{"formula": "Ta3TiVC5", "sg": "I4mm", "case": "neutral Ta vacancy (site 3 of 3), 50-atom cell", "xc": "hybrid DFT (HSE06)", "density of states N(E) averaged over approximately EF ± 0.4 eV [states/eV per atom]": 0.235}
{"formula": "TaPt", "sg": "Cmcm", "case": "(001) surface, 13.4 Å film", "xc": "DFT (r2SCAN)", "average nearest-neighbour interatomic distance [angstrom]": 2.700, "slab thickness between the outermost nuclei [angstrom]": 11.53, "smallest interatomic separation [angstrom]": 2.628}
{"formula": "tetragonal La4Sc", "sg": "No. 139", "xc": "PET-OMat-S (machine-learned potential)", "remark": "without LO-TO splitting", "highest optical phonon frequency at Γ [cm⁻¹]": 137}
{"formula": "TiAu2Zn2", "sg": "Cmcm", "xc": "DFT-PBEsol", "ΔHf [eV per atom]": -0.31}
{"formula": "monoclinic Zr4Ta2C5", "sg": "No. 12", "case": "Ge on the C site (Ge_C) (site 2 of 3), 1/15 substitution", "xc": "DFT-PBEsol", "density of states N(E) averaged over approximately EF ± 0.4 eV [states/eV per atom]": 0.302}
{"formula": "Sr4ZnIn", "sg": "P4/mmm", "case": "(110) surface, 11.2 Å film", "xc": "DFT (r2SCAN)", "density of states N(E) averaged over approximately EF ± 0.2 eV [states/eV per atom]": 0.769}
{"formula": "V2Rh3", "sg": "Immm", "xc": "r²SCAN+SOC", "cell volume per atom [Å3/atom]": 13.5}
{"formula": "Ag3Cu2", "sg": "R-3m", "case": "(10-11) surface, 12.0 Å film", "xc": "DFT-PBEsol", "E_vac − EF [eV]": 4.39}